r²SCAN predicts that Mn4FeRu3Ni4Al4 (P-43m) (on the lattice of Mn4FeRu3Ni4Ga4) has an average distance from each atom to its closest neighbor of 2.508 angstrom and a mean Al-site bond distance (CN = 14) of 2.699 angstrom.
rev-vdW-DF2 predicts that TaS$_2$ (R$\bar{3}$m, No. 166) (+3.6% uniaxial strain along [11-20], other dimensions held) has a density of states N(E) averaged over approximately E$_F$ ± 0.2 eV of 0.554 states/eV per atom, a total energy per atom referenced to zero strain of 11.69 meV per atom and a uniaxial stress (+ tensile, − compressive) of 5.287 GPa.
PBEsol+DMFT gives MnCuZn$_6$ (P4/mmm, No. 123) (+1% biaxial strain in the (001) plane) a largest persistent d-electron local moment in the paramagnet of 2.686 μ_B and a maximum instantaneous local moment of a d shell of 2.971 μ_B.
DFT-LDA gives TaNbN$_2$ (Imm2, No. 44) (-1% biaxial strain in the (001) plane) (remark: doubtful) a reciprocal of the direction-averaged inverse hole effective mass of 0.787 m₀.